Within r2SCAN + transition-state theory with r2SCAN vibrations, V_Sc–V_Al complex in ScAl in Pm-3m, no. 221 (remark: this method missed its lab check on diffusion in compounds; uses lower magnetic states in which it wasn't relaxed) is found to have a log₁₀ of the defect's own diffusivity (cm²/s, not multiplied by defect concentration) at 300 °C of -13.1. the Rh vacancy on the Rh/Si-terminated (101) surface of MnP-type RhSi (most stable rearrangement of the surface atoms found with 1×1 periodicity) was studied in RPBE + transition-state theory with r2SCAN vibrations (remark: the same calculation in r2SCAN missed its lab check on pure metals' adatoms; a lower path may exist), where its log10 of the [010]-direction defect diffusion coefficient in cm²/s at 300 °C equals -16.2, its log10 of the surface diffusion coefficient for mass transport times layer thickness, δD_s in cm³/s, at 100 °C along [010] for the stoichiometric crystal equals -46.4, its log10 of the surface diffusion coefficient for mass transport times layer thickness, δD_s in cm³/s, at 300 °C along [010] for the stoichiometric crystal equals -33.6 and its log10 of the surface diffusion coefficient for mass transport times layer thickness, δD_s in cm³/s, at 400 °C along [010] for the stoichiometric crystal equals -30.1. Al on Li's site paired with one Li vacancy in LiAl in Fd-3m was studied in RPBE + transition-state theory with r2SCAN vibrations (remark: the same calculation in r2SCAN missed its lab check on diffusion in compounds), where its log₁₀ of the defect's own diffusivity (cm²/s, not multiplied by defect concentration) at 300 °C equals -4.8. Within RPBE + transition-state theory with r2SCAN vibrations, Al–vacancy pair on the Ta sublattice in tantalum trialuminide in I4/mmm, no. 139 (D0₂₂ phase) (remark: the same calculation in r2SCAN missed its lab check on diffusion in compounds) is found to have a lg D of the migrating defect in the [001] direction (c axis), D in cm² s⁻¹, 300 °C of -43.8. Within RPBE + transition-state theory with r2SCAN vibrations, an isolated Nb adatom on C40-phase NbSi<sub>2</sub>(11-20) with mixed Nb/Si termination (unreconstructed surface, lowest-energy termination) (remark: the same calculation in r2SCAN missed its lab check on pure metals' adatoms; a lower path may exist; may not be converged with the cell's size; this ideal face wouldn't be stable in equilibrium) is found to have a log10 of the [001]-direction defect diffusion coefficient in cm²/s at 300 °C of -28.3, a log10 of the surface diffusion coefficient for mass transport times layer thickness, δD_s in cm³/s, at 100 °C along [001] for the stoichiometric crystal of -66.5, a log10 of the surface diffusion coefficient for mass transport times layer thickness, δD_s in cm³/s, at 300 °C along [001] for the stoichiometric crystal of -46.5 and a log10 of the surface diffusion coefficient for mass transport times layer thickness, δD_s in cm³/s, at 400 °C along [001] for the stoichiometric crystal of -40.9. Hf–vacancy pair on the Al sublattice in HfAl in Cmcm, no. 63 was studied in r2SCAN + transition-state theory with r2SCAN vibrations (remark: this method missed its lab check on diffusion in compounds; uses lower magnetic states in which it wasn't relaxed), where its log10(D<sub>defect</sub>,a / cm² s⁻¹) at 300 °C equals -14.8. The Si vacancy (VSi) in scandium monosilicide in Cmcm, no. 63 was studied in RPBE + transition-state theory with r2SCAN vibrations (remark: the same calculation in r2SCAN missed its lab check on diffusion in compounds; a lower path may exist), where its base-10 logarithm of the b-axis defect diffusivity in cm²/s at 300 °C equals -32.3. Interstitial Si (Si<sub>i</sub>) in zirconium disilicide in Cmcm, no. 63 was studied in RPBE + transition-state theory with r2SCAN vibrations (remark: the same calculation in r2SCAN missed its lab check on diffusion in compounds), where its lg D of the migrating defect in the [001] direction (c axis), D in cm² s⁻¹, 300 °C equals -9.4.